Calculated properties

the reaction Al(acac)I2* → Al(acac)I* + I* on Al/Cu-terminated η2-CuAl(001) (axes b < c < a), acac: acetylacetonate by rev-vdW-DF2 => Al-I distance in the transition state (breaking bond) 2.69 Å, magnitude of the transition state's imaginary frequency (rigid slab) 24 cm-1, net Bader charge on the adsorbate in the transition state -1.76 e, zero-point correction to the forward barrier 0.00 eV
reaction Al(N(CH3)2)2I* → Al(N(CH3)2)2* + I* on Al/Cu-terminated θ-CuAl2(101) by rev-vdW-DF2 => Al-I distance in the transition state (breaking bond) 3.50 Å, magnitude of the transition state's imaginary frequency (rigid slab) 38 cm-1, net Bader charge on the adsorbate in the transition state -0.65 e, zero-point correction to the forward barrier -0.03 eV
the reaction AlI3* → AlI2* + I* on Al-terminated Al3Ti(110) precovered with 8.6 Br per nm², 1.4 nm² cell by rev-vdW-DF2 (remark: the layer has a lower arrangement that the search missed; the surface itself rearranges; counts from the reactant's rearranged layer; the top may be too high, as its layer is in a higher form than the reactant's; may include a further rebuilding of the surface) => Al-I distance in the transition state (breaking bond) 3.16 Å, magnitude of the transition state's imaginary frequency (rigid slab) 33 cm-1, net Bader charge on the adsorbate in the transition state 0.15 e, zero-point correction to the forward barrier -0.01 eV